First-principles data

We ran HSE06@PBE on a 2D sheet of Bi4 Sb2 Te9 and found that its IP is 5.45 eV. When the (100) chalcostibite copper antimony disulphide surface [Pnma] (12.0 Å film) is calculated with DFT (PBEsol), the IP is 5.10 eV. In the lab, CuSbS2 (Pnma) shows an ionisation energy of 4.98 eV (thermally treated, after in vacuo surface cleaning, residual Na and oxide, XPS). When the neutral point defect V_Te (site 3 of 3) in a sheet of ordered GaTe₀.₅Se₀.₅ (36-atom cell) is calculated with revPBE+D3(BJ) (remark: doubtful), the IP is 5.18 eV. When the (001) rock-salt zinc monoxide surface (10.8 Å film) is calculated with HSE06@PBE, the IP is 6.58 eV. Experimentally, ZnO (P63mc) has an ionisation energy of 8 eV (approximate).